{"formula": "neutral Cd–Se bond hydrolysis in Cd(OH)(H2O)2–SeH (CdSe cluster model) in water", "case": "3 extra explicit H2O, pure water, hydrolysis reaction", "xc": "B3LYP-D4/C-PCM", "remark": "this method missed its lab check; the metal has fewer neighbors than in many solids, so may react far more easily than its film; the metal may hold too few waters; ωB97M-V's barriers on metals are below measured ones", "Gibbs energy rise at 25 °C (between the two points that set ωB97M-V's barrier) [kJ/mol]": 68.2}
{"formula": "Al(N(CH3)2)3 adsorbed on Al-terminated θ-CuAl2(001) precovered with 15.9 Al per nm²", "case": "1.83 nm² cell", "xc": "r2SCAN+rVV10//rev-vdW-DF2", "remark": "the same calculation in rev-vdW-DF2 missed its lab check on clean surfaces; an adsorbed state may be short-lived", "adsorption energy (negative if bound) [eV]": -2.84, "change in adsorption energy from the clean surface (positive if weaker) [eV]": 0.08}